{"compound": "In2Ga3As3N2", "space_group": "C2", "method": "GGA-PBEsol", "formation energy [eV/atom]": -0.17}